Crystal, Symmetry, Case, Functional, Remark, Result
cyclo[C(CH3)CH2CH2CH2CH2] adsorbed on Al-terminated D023-ZrAl3(110), -, -, rev-vdW-DF2, -, sum of net atomic Bader charges over the adsorbate -0.76 e; adsorption-induced work function change at a coverage of one adsorbate per 1.47 nm² -0.02 eV; highest adsorbate normal-mode frequency (harmonic approximation) 2992 cm^-1
BN, F-43m, "C on B's site next to a vacancy of N, charge +1, spin 1/2, about C3v symmetry, nucleus: B with 4 N at 1.56 Å, 3.7 Å from the atom with the most spin, mean of 3 alike", DFT-HSE06, in a test radical the isotropic part was over 25% off the all-electron value, principal ¹¹B hyperfine coupling constant of smallest magnitude 2.44 MHz; intermediate-magnitude principal value of the ¹¹B hyperfine tensor 2.67 MHz; boron-11 HFC principal value (largest in magnitude) 4.39 MHz; core-polarization contribution to the ¹¹B isotropic hyperfine coupling constant -0.10 MHz
ordered Ga0.25Al0.75P, #215, "copper substituting for aluminum (Cu_Al), alloy with ordered site occupancies", r2SCAN with HSE06 band edges + a polaron self-interaction correction, this method missed its lab check on levels, "zero-phonon line for electron capture in charge state -1 0.90 eV; relaxation energy for electron capture in charge state -1 0.17 eV; ⟨ħω⟩ (e⁻ capture, initial q = -1) 34 meV; lower limit of the Huang-Rhys parameter for electron capture at q = -1 5.1; configuration-coordinate crossing-point barrier for electron capture by the -1 charge state 0.77 eV; emission FWHM at 300 K for electron capture in charge state -1 0.24 eV"
non-crystalline Ga-Zn oxide of metal composition Ga:Zn = 5:1, -, "O atom (neighbours Ga at 1.86 Å (which has 5 O), Zn at 1.96 Å (5 O), Zn at 1.97 Å (4 O), Ga at 2.14 Å (5 O)), undefected host, quenched structure no. 1, broadening width 1 eV, energies corrected to reproduce the experimental peak in ZnO", r2SCAN with a full core hole, such values missed their lab check; a learned potential made the glass, oxygen K-edge photoabsorption onset (defined by σ reaching 0.25 Mb) 532.68 eV; O K-edge absorption centroid position in the 528–548 eV window 539.40 eV; O K-edge XAS peak position (1st of 3 peaks) 534.7 eV; O K-edge absorption peak energy (2nd of 3 peaks) 539.4 eV; hν at O K-edge XAS peak 3 of 3 541.6 eV
(CH3)2NNH2* dissociation into N(CH3)2* and NH2* on Rh(111) with 7.9 preadsorbed NH per nm², -, 1.01 nm² of surface per periodic cell, RPBE//rev-vdW-DF2, "the layer rearranges into a higher form than its reference, and a lower one may exist; it binds differently on the clean surface", "transition-state energy relative to that on the clean surface, both referenced to the gas phase 2.49 eV"
initially bare VN(100) with 1.5 N per nm² removed and 3 Cl put in place of each, -, "reaction N(surface) + 3/2 Cl2(g) → 3 Cl(surface) + 1/2 N2(g), simulation cell with a 0.67 nm² cross-section parallel to the surface", RPBE//r2SCAN+rVV10, not checked against measurements; its electronic state is in doubt, average ΔE of reaction over the coverage range from zero to the present coverage -3.61 eV
Hf(CH3)I3 + Al(CH3)3 → Hf(CH3)2I2 + Al(CH3)2I (gas-phase ligand exchange), -, -, ωB97X-D3(BJ), -, newly formed Hf–C bond distance in product 1 2.18 Å; first-product Mayer bond order for the newly created Hf–C bond 1.09; Hirshfeld partial charge on the Hf atom of the first product 0.60 e; Al-I bond length in the second product (bond formed by the reaction) 2.47 Å; Mayer bond order of the second product's new aluminum–iodine bond 1.13; q_Hirshfeld(Al) in product 2 0.53 e
N on Si's site with added H near the interface of nitrided SiO2 on 4H-SiC(11-20), -, 2.3 Å on the 4H-SiC side of interface 1, DFT-HSE06, one site in one model; the passivant doesn't stay bonded at the defect; its depth differs with its charge, net spin moment of the cell at charge +2 0.00 μB
N2H4* → NH2NH* + H* on Mo(110) precovered with 1.1 C6H6/nm², -, 1.75 nm² of surface per periodic cell, harmonic transition-state theory on r2SCAN+rVV10//rev-vdW-DF2, the same calculation in rev-vdW-DF2 missed its lab check on clean surfaces' barriers, "log10 of the forward rate coefficient in s⁻¹ at 200 °C 9.6; log10 of the forward rate coefficient in s⁻¹ at 300 °C 10.2; log10 of the forward rate coefficient in s⁻¹ at 400 °C 10.6; log10(k_rev/s⁻¹) at 300 °C, per site at unit coverages -3.7"
pristine Ir(111) surface, -, "reaction RuCp2 → C10H9Ru* + H* (dissociative adsorption), cell cross-section 1.02 nm² parallel to the surface", rev-vdW-DF2//r2SCAN+rVV10, r2SCAN+rVV10 missed its lab check on barriers; a barrierless path may exist; the saddle may be that of another motion, "barrier height referenced to the adsorbed state 0.17 eV; saddle-point energy relative to the separated reactants -0.53 eV; activation energy for the back reaction 0.64 eV; E_a,overall (largest energy increase from any state to a later one) 0.17 eV"
HfSiO4, I41/amd, "Cu on Hf's site, charge -1, spin 1, about C2v symmetry, nucleus: O with 1 Si at 1.63 Å, 1 Cu at 1.99 Å and 1 Hf at 2.26 Å, 1.99 Å from the atom with the most spin, mean of 2 alike", DD-PBE0 on HSE06 geometries, -, ¹⁷O Fermi contact term -35.3 MHz; A_dip(¹⁷O) (A∥ = A_iso + 2A_dip) -9.46 MHz; C_Q(¹⁷O) 4.67 MHz; net spin within the atom's Voronoi cell 0.106 electrons
pre-reaction complex of the gas-phase protolysis TaBr5 + CH3SH → Ta(CH3S)Br4 + HBr, -, singlet state, ωB97X-D3(BJ), -, Ta–Br separation for the bond that undergoes scission in the reaction 2.48 Å; Mayer bond order of the Ta–Br bond broken in the reaction 1.10; H–S separation for the bond that undergoes scission in the reaction 1.34 Å; Mayer bond order of the H–S bond broken in the reaction 0.94; Ta–S separation for the bond created by the reaction 2.69 Å; bond order (Mayer) of the Ta–S bond formed on going from reactants to products 0.53
CH2 adsorbed on Si-terminated NiSi2(111) precovered with 3.5 CH3 per nm², -, 1.15 nm² cell, rev-vdW-DF2, -, nearest-neighbour C_ads–Si_surf distance 1.83 Å; nearest-neighbour C_ads–Ni_surf distance 2.10 Å; d(C–H) in the adsorbate 1.10 Å
"Si(110), with one F on each top Si atom", -, "etch step (*Si)(*SiF)2SiF + F2(g) → (*Si)(*SiF)SiF2 + *SiF2 (F2 breaking the Si-Si chain bond), 1.25 nm² cell", HSE06-D3(BJ)//r2SCAN+rVV10, not checked against measurements; the molecule's second half may instead land elsewhere or escape, energy change on forming the product from the separated reactants -6.66 eV
"GaSe-type In2SSe homobilayer with Se-terminated inner faces and S-terminated outer faces in AbbA CbbC stacking, In pairs in the middle of each layer", -, "stacking listed bottom to top, anions in uppercase", optB86b-vdW, not checked against measurements, VB edge position relative to E_vac on the upper side -6.122 eV; conduction-band minimum (CBM) measured from the upper-surface vacuum level -5.006 eV
zinc-blende SiGe, F-43m, "Cr on Si's site, an ordered alloy, charge 0, spin 1, about Td symmetry, nucleus: Cr with 4 Ge at 2.48 Å, part of the defect and with the most spin", DD-PBE0 on HSE06 geometries, may be spin-contaminated, net spin within the atom's Voronoi cell 3.183 electrons
"hydroxylated m-ZrO2(001), OH_br density = 7.5 nm⁻² (br = bridging)", -, "reaction O-H* + Ta(NtBu)(NEt2)3 → O-Ta(NtBu)(NEt2)2* + HNEt2 (first ligand exchange), cell cross-section 1.07 nm² parallel to the surface", HSE06-D3(BJ)//r2SCAN+rVV10, r2SCAN+rVV10 missed its lab check on barriers; a lower path may exist; crowded by its periodic images, "barrier height referenced to the adsorbed state 0.43 eV; saddle-point energy relative to the separated reactants -1.44 eV; energy barrier of the reverse surface reaction, from adsorbed products 0.62 eV"
aqueous-phase reaction in which peroxyacetic acid oxidizes the Ge-Ge bond of the germanium model cluster Ge(GeH3)(OH)F-GeH3, -, "microsolvated by 3 additional H2O, c(etchant) = 1 mol/L, oxidation in multiple steps", PBE0-D3(BJ)/SMD//B3LYP-D4, "this method missed its lab check; B3LYP-D4 and ωB97M-V disagree, so the saddle may be misplaced; ωB97M-V's barriers for Ge and SiGe are far above those from measured etch rates", "overall free-energy barrier ΔG‡ (25 °C, largest climb from the reactants or any earlier minimum) 85.5 kJ/mol; log10 of the reaction rate per bond in 1/s from the Eyring equation at 25 °C with 1 M etchant -2.2"
"CH2OH(ads) on Ru(0001) at a preadsorbed 1,5-COD coverage of 1.3 nm⁻²", -, "1.59 nm² cell, cod: 1,5-cyclooctadiene", RPBE//rev-vdW-DF2, the same calculation in rev-vdW-DF2 missed its lab check on clean surfaces; the clean surface's cell may differ in width, shift in adsorption energy vs. the clean surface (positive if weaker) 0.15 eV
near-interface O vacancy with 2 N substituting for 2 adjacent O in model 2 of a-SiO2 on a-InGaZnO4, -, "depth in a-InGaZnO4 = 1.3 Å, relative to interface 2", HISS, one site in one model; a lower structure may be missing; the defect moves or rebonds away from this site; includes a wider rearrangement of the stack; an unsure charge correction; not checked against measurements, "ΔE of passivation exchanging atoms with molecular N2 and O2 (negative means exothermic), E_F = midgap of amorphous InGaZnO4 6.39 eV"
atomic Cl adsorbed on Si-terminated CoSi2(111) precovered with 3.4 (EtCp) per nm², -, 1.49 nm² of surface per periodic cell, r2SCAN+rVV10//rev-vdW-DF2, the same calculation in rev-vdW-DF2 missed its lab check on clean surfaces; the layer rearranges into a lower form than its reference; the clean surface's cell may differ in width, shift in adsorption energy vs. the clean surface (positive if weaker) 0.37 eV
α-cristobalite SiO2(101) with 4.9 single silanols per nm², -, "gain peak (mostly the O-H stretch of hydrogen-bonded OH bonded to Si) in the infrared difference spectrum (after less before, reacting groups only, field normal to the surface, 20 cm-1 line width) of the step Zr-O-H* + Hf(NMe2)4 → Zr-O-Hf(NMe2)3* + HNMe2 (earlier: ZrCl4 binds at O-H and loses Cl as HCl, then H2O replaces the grafted group's Cl with OH, releasing HCl (three times)), 1.6 nm² cell", r2SCAN+rVV10, such values missed their lab check in r2SCAN+rVV10; the product may have lower forms, ω_harm 2192 cm^-1
MgO (magnesium oxide), -, "scandium substituting for magnesium (Sc_Mg), charge 0, spin 1/2, about D4h symmetry, nucleus: Sc with 6 O at 2.14 to 2.21 Å, part of the defect and with the most spin", r2SCAN on HSE06 geometries, "transition-metal guests' couplings missed their lab check; a mean over unlike nuclei or directions; another electronic state than HSE06's; not a gapped ground state in this method; the orbital term is left out, and may be large", scandium-45 isotropic hyperfine constant -61.4 MHz; ⁴⁵Sc dipolar hyperfine coupling constant T (A_∥ = a_iso + 2T) 16.2 MHz
gaseous Co(O2CH), -, name: (formato)cobalt, binary-encounter-Bethe (BEB) theory on G0W0 levels//ωB97X-D3(BJ), not checked against measurements, total electron-impact ionization cross section Q_ion(8 eV) 0.0166 Å²; total electron-impact ionization cross section Q_ion(10 eV) 0.237 Å²; total electron-impact ionization cross section Q_ion(12 eV) 0.713 Å²; total electron-impact ionization cross section Q_ion(15 eV) 1.72 Å²; total electron-impact ionization cross section Q_ion(20 eV) 3.53 Å²; total electron-impact ionization cross section Q_ion(30 eV) 6.23 Å²
"O vacancy filled by one H in amorphous In-Ga-Sn oxide, In:Ga:Sn atomic ratio 4:1:1", -, "site average, E_F at the conduction-band edge, referenced to ½O2 and ½H2", DFT-r2SCAN, "a learned potential made the glass; not checked against measurements; some of its traps are shallow in r2SCAN, and may ionise in a larger cell; at some sites another trap is over 1 eV lower", ΔE_f (charge -1) 4.95 eV
amorphous InGaZnO_x (In/Ga/Zn molar ratio 2/1/3), -, "In atom (bonded to 5 O; 3.44 Å from the defect) at interstitial H (charge -1; as H on metal; nearest metals Ga at 1.6 Å, Zn at 1.9 Å, Zn at 3.1 Å, In at 3.2 Å and In at 3.3 Å)", DFT-r2SCAN, "such values missed their lab check, which had only other elements; a learned potential made the glass; usually not the lowest form at this charge; includes a lasting rearrangement of the glass", indium-115 quadrupolar coupling C_Q 171 MHz; quadrupole asymmetry parameter η 0.75
aqueous [WF3(OH)3]²⁻ ion, -, "octahedral triplet, two unpaired electrons", B3LYP-D4/C-PCM with 12 explicit outer waters, -, average W–F bond length 2.057 Å; mean W–OH bond distance 2.007 Å; number of hydrogen bonds accepted from the solute by outer-shell water molecules 3; number of hydrogen bonds accepted from outer-sphere water molecules 10
V2N (divanadium nitride), #162, "bismuth diffusion by exchange with a vacancy, substitutional on the V site, paired with a V vacancy, chemical potentials limited by the elemental phases or spontaneous vacancy formation, competing compounds neglected", PBEsol on r2SCAN geometries, the same calculation in r2SCAN missed its lab check; diffusion in real samples may be far faster, "E_a for diffusion, equilibrium c_v, V-rich 3.66 eV; E_a for diffusion, equilibrium c_v, N-rich 1.98 eV"
4H-silicon carbide, -, "germanium-boron pair (Ge_Si–B_Si), 4H polytype, charge 0, spin 1/2, on the hexagonal site of Si and the hexagonal site of Si, about C1 symmetry, nucleus: Si with 4 C at 1.86 to 1.89 Å, 1.86 Å from the atom with the most spin, the lower in isotropic coupling's size of 2 such", PBEsol on HSE06 geometries, -, net spin within the atom's Voronoi cell 0.008 electrons
outward diffusion of S at the Si/Ti-terminated C54-TiSi2(131) surface, -, "axes a < b < c, 1.4 S atoms/nm², from its most stable site 2.15 to 4.3 Å deep to that on the surface", RPBE on rescaled rev-vdW-DF2 geometries, "not checked against measurements; a host atom moved far off its site; metastable, as a structure with a displaced host atom lies over 1 eV lower; a lower minimum on the inner side makes the barrier from there higher; the saddle leads to a state with a displaced host atom; not the effective barrier, as the route passes a lower minimum that would trap the atom", "energy of the saddle point relative to the starting site, without zero-point energy 0.28 eV"
"NH/TiN(111) (1 ML, bulk-continuation N sites)", -, "C atom (bonded to 2 C and O) of intact adsorbed hexafluoroacetylacetone (enol), at a coverage of 1.08/nm²", RPBE ΔSCF on r2SCAN+rVV10 geometries, not checked against measurements; an idealized termination; a bond of the surface opens, "core-level C 1s binding-energy shift (relative to C bonded to O and 2 C in gaseous Hhfac, 1.23, 1.43 and 1.54 Å from its heavy neighbours, after adding the adsorbate-free surface's work function) -5.63 eV"
vacuum-separated HfO2 (111) slab containing 6 cation planes and constructed from the non-centrosymmetric orthorhombic structure (space group Pca2_1), -, "P_s ∥ c, OH⁻-covered positive face and H⁺-covered negative face (1 each), 2 La on Hf and 1 V_O per 45 Å² cell, dopants in the middle layers", one-shot HSE06 on r2SCAN+rVV10 orbitals and geometries, not checked against measurements; sensitive to the arrangement of H; the k-mesh can miss a band edge, surface ionization energy at the positive end of the polarization 7.29 eV; IP (P⁻ surface) 6.76 eV; depth of the conduction band minimum below the vacuum level of the positive polar face 1.97 eV; E_vac − E_CBM at the negative polar face 1.44 eV; computed E_gap (counting any surface states) 5.3 eV